{"compound": "zinc-blende InP", "system": "P vacancy adjacent to a S-on-P substitution, charge +1, spin 1/2, about C1 symmetry, nucleus: P with 4 In at 2.55 to 2.57 Å, 2.57 Å from the atom with the most spin", "method": "r2SCAN on HSE06 geometries", "remark": "this charge is never the stable one; the isotropic part lacks core polarization", "isotropic ³¹P hyperfine coupling a [MHz]": 122, "axial ³¹P hyperfine coupling b (A∥ = a + 2b) [MHz]": 18.0}